* VW(110) surface in P4/nmm, 8.7 Å film: HSE06 hybrid DFT electron work function 5.01 eV
* Zr5TaGe4 in P4/m: LAK electronic density of states near the Fermi level (within about 0.4 eV) 0.585 states/eV per atom
* AgGeSiP3(010) surface in Cm, 5.6 Å film: WC electronic density of states near the Fermi level (within about 0.2 eV) 0.387 states/eV per atom
* MnNi3Ga, thin (110)-oriented layer, about 8 Å thick (on the ordered crystal's own axes): DFT-LDA electron work function 4.83 eV
* Ag4Cu2Ni3 in Cm: GGA-PBEsol electronic density of states near the Fermi level (within about 0.4 eV) 0.898 states/eV per atom, spin polarisation of the electronic states near the Fermi level -15.16 %, maximum atom-resolved spin moment 0.235 μB, enthalpy of mixing ΔH_mix from the C2/m end members Ag4Cu5 and Ag4Ni5 11.18 meV atom⁻¹
* Hf3Ti7Ga3Sb3 in P-62m, In at the Sb position (In_{Sb}), 1 in 6: r²SCAN+SOC electronic density of states near the Fermi level (within about 0.4 eV) 0.690 states/eV per atom
* Pt4Au5(110) surface in I4/mmm, 12.1 Å film: SG4 electron work function 5.51 eV
* MnIr5(010) surface in Cmmm, 22.7 Å film: DFT-LDA (remark: doubtful: it includes the strain energy of another functional's geometry) surface energy per unit area 3.79 J m-2
* Ta2NbW9 in Immm: r²SCAN+SOC electronic density of states near the Fermi level (within about 0.4 eV) 0.377 states/eV per atom
* Y3Zn2Si4 in C2/m, (001) surface, 15.7 Å film: optB88-vdW electronic density of states near the Fermi level (within about 0.2 eV) 0.364 states/eV per atom
* zircon-type YCrO4(110) surface, 5.0 Å film: GGA-PBEsol surface energy per unit area 0.76 J m-2
* Zr2CuZn6, thin (0001)-oriented layer, about 11 Å thick (on the ordered crystal's own axes): GGA-PBEsol electronic density of states near the Fermi level (within about 0.2 eV) 0.881 states/eV per atom
* Ta2RuNiSi2 in R3m, (11-20) surface, 4.1 Å film: r²SCAN+rVV10 electron affinity 4.32 eV
* TaNiGe(100) surface in Pnma, 6.2 Å film: GGA-PBEsol electronic density of states near the Fermi level (within about 0.2 eV) 1.037 states/eV per atom
* AgSn5Sb4 in Fmmm, Al substituting for Sn (next to 1 Ag and 5 Sb), 1 in 15: DFT-LDA electronic density of states near the Fermi level (within about 0.4 eV) 0.486 states/eV per atom
* KSb2Se4 in P-1, neutral Se-on-Sb antisite defect (Se_{Sb}) (5-fold site), 28-atom cell, from the pure elements: SevenNet-l3i5 (machine-learned potential) (remark: doubtful: it relaxed to a cell whose proportions differ from the given one's by over 8%) formation enthalpy 1.17 eV